Simulation summary

low-cristobalite SiO2(101) carrying 4.9 single (Q³) SiOH groups per 100 Å², reaction Ga-O-H* + ZnEt2 → Ga-O-ZnEt* + C2H6 (next cycle's ligand exchange; following O-H* + GaMe3 → O-GaMe2* + CH4 and then O-GaMe2* + H2O → O-GaMe(OH)* + CH4 and then O-GaMe(OH)* + H2O → O-Ga(OH)2* + CH4; the grafted Ga is bonded to one O and one OH of the surface), 1.63 nm² cell; HSE06-D3(BJ)//r2SCAN+rVV10 (remark: the starting surface has a lower form); computed HOMO–LUMO gap of the thin slab before reaction (including surface states) 7.13 eV; highest occupied level of the slab relative to the vacuum level before the reaction -8.66 eV; position of the initial slab's lowest empty electronic state relative to E_vac -1.53 eV; computed thin-slab band gap including surface states at the transition state 4.89 eV; computed post-reaction bandgap of the thin slab with surface states included and any volatile product desorbed 5.49 eV; post-reaction HOMO level of the slab relative to E_vac (any gaseous by-product removed) -7.02 eV